First-principles data

Within HSE06 on r²SCAN geometries, GaN (P63mc) at a doping level of 1.2×10²¹ cm⁻³ (2.78% substitution of N by Se) (periodic dopants in charge state q = 0, undoped lattice parameters from r2SCAN, w/o SOC) (remark: not checked against measurements) is found to have a number of free electrons per dopant of 1 and a calculated band gap of the undoped host of 3.199 eV.

4H-SiC (P63mc) doped with phosphorus to 1.0×10²¹ cm⁻³ (2.08% of the silicon sites) (periodic neutral impurity centers of 3m symmetry, pseudo-cubic site with a first shell of 4 C, pristine r2SCAN lattice vectors, non-SOC calculation) was studied in DFT (r2SCAN) (remark: not checked against measurements; another form is close in energy, and other methods may prefer it), where its number of free electrons per dopant equals 1.